Calculated properties

compound; case; theory; A(¹³C) principal value (smallest in magnitude) [MHz]; A(¹³C) principal value (second largest in magnitude) [MHz]; largest-magnitude principal component of the carbon-13 HFC tensor [MHz]; core polarisation term of the ¹³C isotropic HFCC [MHz]
4H-SiC; nickel-on-silicon substitution, 4H polytype, charge 0, spin 1, on the hexagonal site of Si, about Cs symmetry, nucleus: C with 3 Si at 1.86 Å and 1 Ni at 1.95 Å, 1.95 Å from the atom with the most spin; HSE06 hybrid DFT; 16.5; 20.1; 51.4; -12.5